Within DFT (r2SCAN), MnGaSn (I4/mmm) is found to have a C11 of 101 GPa, a C12 of 45.0 GPa, a C13 of 41.4 GPa, a C33 of 149 GPa, a C44 of 42.9 GPa and a C66 of 35.3 GPa.

Within DFT (r2SCAN), La3Mg3Ru2 (C2/m) is found to have a C44 of 20.1 GPa, a C55 of 23.3 GPa, a C66 of 17.7 GPa, a C15 of -4.4 GPa, a C25 of -1.0 GPa and a C35 of 0.1 GPa.